PET-OMAD-S+D3(BJ) (machine-learned potential) predicts that Cs2HI in No. 127 (-0.5% (001) biaxial strain) has a ΔE vs. the undeformed cell of 0.145 meV per atom and an average in-plane stress (tensile positive) of -0.129 GPa.

TASK predicts that K2UO4 in No. 139 (remark: doubtful) has a hole eff. mass (directional harmonic avg.) of 3.949 m_0.